Compound, Symmetry, Case, Theory, Remark, Static permittivity
triclinic In2AlGaSe4, P1, under biaxial strain of +1.6% in the (001) plane, r²SCAN, doubtful: this method may have relaxed the cell to another structure than the given one, 23.3